Calculated properties

Task: estimate the r2SCAN meta-GGA result for Sb_Al in Al7BN8 in Cm (atomically ordered alloy, substitution at the 4b Wyckoff site, 4 neighbouring N atoms, average site–N distance 1.90 Å).
Answer: shortest Sb–N separation, defect charge 0 2.07 Å, off-center displacement of Sb (charge state 0) 0.34 Å, shortest Sb–N separation, defect charge -2 2.15 Å, off-center displacement of Sb (charge state -2) 0.37 Å, shortest Sb–N separation, defect charge -3 2.22 Å and off-center displacement of Sb (charge state -3) 0.45 Å